First-principles data

formula & space group & system & method & remark & result \\
\hline
N on O's site in amorphous In-Ga oxide (In:Ga = 1:5) & - & at an O site originally bonded to Ga at 1.86 Å, Ga at 1.89 Å, In at 2.08 Å & DD-PBE0 & a learned potential made the glass; not checked against measurements, and a related check on crystals missed; a single hole may be bound too weakly; one site in one model; includes a lasting rearrangement of the glass & (+/0) donor level below the conduction band 2.84 eV; (+/0) donor level above the valence band 1.59 eV \\
CCHCHCHC adsorbed on Ir(111) precovered with 5.8 O per nm² & - & 1.03 nm² cell & rev-vdW-DF2 & the layer rearranges into a higher form than its reference, and a lower one may exist & net Bader charge of the adsorbate -0.44 e; change in work function due to adsorption -0.91 eV; largest harmonic frequency of the adsorbed species 3081 cm-1 \\
clean, dimerized Si0.5Ge0.5(100) with p(2x2) dimer buckling & - & C atom (bonded to 3 H and C) of intact adsorbed EtOH, areal coverage of 0.82 per square nanometer & r2SCAN+rVV10 & one random arrangement of the alloy & bond distance R(C–H) 1.09 Å; C–C bond length 1.50 Å; height relative to the topmost heavy atom of the surface before adsorption 2.6 Å \\
InP & F-43m & ordered substitutional alloy with Be occupying 1/8 of the In sites, charge-neutral In7BeP8 cell with F-43m symmetry, under [111] uniaxial tensile stress, remaining stresses zero & DFT (r2SCAN) & - & ε_trans (⊥ load, ⊥ [1-10]) at ε_axial = +12.5% -2.3 %; ε_trans (⊥ load, ⊥ [1-10]) at ε_axial = +15% -2.6 %; ε_trans (⊥ load, ⊥ [1-10]) at ε_axial = +17.5% -2.7 %; ε_trans (⊥ load, ⊥ [1-10]) at ε_axial = +18.9% -2.7 %; ε_trans (⊥ load, ⊥ [1-10]) at ε_axial = +19.5% -2.7 %; ε_trans (⊥ load, ⊥ [1-10]) at ε_axial = +20% -2.6 % \\